First-principles data

hexagonal WZrSe$_{4}$ [P-6m2] was studied in PBE+D3(BJ), where its formation enthalpy equals -0.8 eV per atom.

Within PBE, trigonal La$_{2}$YScO$_{6}$ [P3m1] is found to have a formation enthalpy of -3.4 eV per atom.